Calculated properties

Calculations on MgLa2Te4 in R-3m, rhombohedral with r2SCAN+rVV10 yield a V/N of 35.7 Å³/atom.
With PET-OMAD-S (machine-learned potential), we obtain for InSnSb in R3m, rhombohedral a single-crystal elastic constant C44 of 22.78 GPa, a ν (Hill average) of 0.324, a polycrystalline longitudinal elastic wave velocity vl of 2.771 km s⁻¹, a transverse sound velocity vt of the polycrystalline aggregate of 1.415 km s⁻¹ and a θD^el of 153.8 K.